crystal  space group  theory  remark  result
CoPdCu2In  P3m1  AM05  not the ground state  electronic density of states near the Fermi level (within about 0.2 eV) 1.242 states/eV per atom; DOS spin polarization near E_F -68.73 %; largest local magnetic moment (spin contribution) 1.542 μB
strontium gallium hydride (SrGa2H6)  R3m  rVV10  -  average electron effective mass 0.55 m_e
scandium tin oxide (ScSnO2)  C2/m  HSE06  -  average volume per atom 15 Å^3/atom
PbSc2HfO6  R3  PBEsol  -  min. optical phonon freq. at Γ (imag. as negative) 80.31 cm-1